DFT results

When a (100) slab of BaPt2Ga2 [P4/nmm] (4.4 Å film) is calculated with HISS (remark: doubtful), the density of states within about 0.2 eV of the Fermi level is 0.331 states/eV per atom.